First-principles data

Q: What does HSE06 hybrid DFT give for C_{Si} in α-quartz SiO2 in #154 (charge +1, spin 1/2, about C1 symmetry, nucleus: Si with 4 O at 1.60 to 1.66 Å, 1.66 Å from the atom with the most spin)?
A: The spin-up minus spin-down electron count in the atom's Voronoi cell is -0.003 electrons, the site-projected net spin of s character (PAW sphere) is -0.004 electrons, the p-orbital spin population in the atom's PAW sphere is -0.009 electrons and the d contribution to the site's PAW-sphere spin magnetisation is 0.003 electrons.

Task: estimate the LAK on r2SCAN geometries result for a Zn atom (bonded to 4 O; 3.94 Å from the defect) at an O vacancy (charge 0; the missing O was bonded to 2 In and 1 Zn; nearest metals Zn at 1.7 Å, In at 1.9 Å, In at 2.4 Å, Zn at 2.9 Å and Zn at 3.1 Å) in amorphous InGaZnO4 cooled from the melt at 270 K/ps (remark: such values missed their lab check; a learned potential made the glass).
Answer: nuclear quadrupole coupling constant C_Q of ⁶⁷Zn -14.8 MHz